## IrAlSi [#11]
the learned potential PET-MAD results
height above the crystal of the lowest other structure found, in a learned potential at its own relaxed structures: -121 meV per atom

## ZrTi2B2C [Cmmm]
the learned potential PET-MAD results
height above the crystal of the lowest other structure found, in a learned potential at its own relaxed structures: 238 meV per atom

## NaScZrS4 [#11]
the learned potential PET-MAD results
height above the crystal of the lowest other structure found, in a learned potential at its own relaxed structures: -12 meV per atom

## KCuSe [P63/mmc]
the learned potential PET-MAD results
height above the crystal of the lowest other structure found, in a learned potential at its own relaxed structures: -11 meV per atom